Calculated properties

Boltzmann equation in PET-OMat, on a structure that the potential relaxed and DFT didn't gives 3R-copper indium oxide (temperature: 300, grain: 50) a mean LTC in 50 nm grains at 300 K from Boltzmann transport calculations using a machine-learned force field of 8.16 W/m·K.
r2SCAN+rVV10 predicts that CaSn2S4 (Cmmm) has a shear modulus of elasticity of 32 GPa and a Young's modulus of 81 GPa.
r2SCAN+rVV10 gives Sn$_3$As$_3$P (I2$_1$3) a mass per unit volume of 5.41 g/cm³, an energy relative to competing phases of 39 meV atom⁻¹ and a cohesive energy E$_c$ of 3.35 eV/atom.
DFT (r2SCAN) predicts that La$_3$NiSe$_4$ (I$\bar{4}$2d) has a V/N of 24.5 Å³ per atom.